With r2SCAN, we obtain for Ti<sub>2</sub>Hf<sub>4</sub>Si<sub>3</sub>Ge (Amm2) a volume of 17.3 Å³ per atom.
With rVV10, we obtain for a two-dimensional crystal of ZrHf<sub>2</sub>S<sub>2</sub>Se<sub>4</sub> (C2/m) (1L) (remark: doubtful) an electron effective mass of 0.37 electron masses.